| Crystal | Space group | System | Functional | Lowest zone-centre optic mode frequency (negative when imaginary) [1/cm] |
|---|---|---|---|---|
| C3 Ta2 Ti2 | R3m, no. 160 | - | PET-MAD-S 1.6 (machine-learned potential) | 95.24 |
| Rb1 Te3 V1 | C222_1, no. 20 | using the CsVTe3 cell parameters | PBEsol | 27.09 |
| Co1 La1 O6 Po1 | P312, no. 149 | +3% biaxial strain parallel to (0001) | PBEsol | 102.2 |
| ordered Ta1.5Nb0.5Rh2In | Amm2, no. 38 | -0.8% biaxial strain parallel to (010) | PBEsol | 69.91 |
| LaFe2C2 | I4/mmm | +3% biaxial strain in the (001) plane | MACE-MPA-0 (machine-learned potential) | 84.42 |
| low-pressure magnesium boron nitride | - | -0.75% biaxial strain parallel to (0001) | PET-MAD-S 1.6 (machine-learned potential) | 56.42 |
| FrFeF6 | R-3 | on the lattice of FrOsF6 | HSE06 | 30.76 |
| chalcopyrite copper gallium sulfide | - | - | PET-MAD-S 1.6 (machine-learned potential) | 71.82 |
| tetradymite Bi2Te2S | - | - | rev-vdW-DF2 | 39.00 |
| zinc-blende HgSe | F-43m | +2% biaxial strain in the (110) plane, other dimensions held | PET-OMat-S (machine-learned potential) | 99.33 |
| 4H-germanium | - | - | optPBE-vdW | 49.65 |
| Na3BrF2 | P-3m1 | - | PBEsol | 83.43 |